At the DFT-PBEsol level, rhombohedral Al2 P1 Sb1 in R-3m (remark: doubtful) shows a mean carrier speed at the Fermi energy of 10.35 10⁵ m/s.